Calculated properties

Calculations on the (0001) surface of AlSiPo in R-3m with r²SCAN yield a valence band maximum below the vacuum level of 4.72 eV.
Calculations on the (1 1 0) Cu3VTe2Se2 surface in Cmm2, orthorhombic with r²SCAN yield a valence band maximum below the vacuum level of 4.43 eV.
Calculations on the (1 0 1) Mg3Mo2O9 surface in Pnma, orthorhombic with r²SCAN yield a valence band maximum below the vacuum level of 6.38 eV.
Calculations on the (100) surface of HoGaO3 in Pnma with r²SCAN (remark: 4f levels left out) yield a valence band maximum below the vacuum level of 6.49 eV.
With r2SCAN+U+rVV10, we obtain for the (1 0 0) facet of BiNiO(AsO4) in P-1, triclinic a valence band maximum below the vacuum level of 5.89 eV.
With r²SCAN, we obtain for the (0 1 1) AgAuSe surface in C2/m, monoclinic a valence band maximum below the vacuum level of 5.56 eV.
With r²SCAN, we obtain for the (0001) facet of NiSnO3 (nickel stannate) in R-3, rhombohedral a valence band maximum below the vacuum level of 5.64 eV.
Calculations on the (1 0 0) K7Al2Sb5 surface in P2_1/m, monoclinic with r2SCAN+rVV10 yield a valence band maximum below the vacuum level of 2.14 eV.
With r²SCAN, we obtain for the (1 0 0) orthorhombic lanthanum yttrium oxide surface in Pnma, orthorhombic a valence band maximum below the vacuum level of 5.38 eV.
With r²SCAN, we obtain for the (0 0 1) HfZr2N4 surface in Pnma, orthorhombic a valence band maximum below the vacuum level of 5.35 eV.
With r2SCAN+rVV10, we obtain for the (1 0 1) orthorhombic indium monosulfide surface a valence band maximum below the vacuum level of 5.46 eV.
Calculations on the (110) surface of Li2BaSrH6 in P4/mmm with r²SCAN yield a valence band maximum below the vacuum level of 5.23 eV.
Calculations on the (001) surface of GdIBr2 in C2/m with r2SCAN+rVV10 yield a valence band maximum below the vacuum level of 7.31 eV.
Calculations on the (11-20) SnNb(PO4)3 surface in R3c, rhombohedral with r²SCAN yield a valence band maximum below the vacuum level of 8.05 eV.
Calculations on the (130) surface of CaAl2O4 in Cmcm with r²SCAN yield a valence band maximum below the vacuum level of 5.18 eV.
Calculations on the (10-14) calcite-type vanadium borate surface with r²SCAN yield a valence band maximum below the vacuum level of 5.26 eV.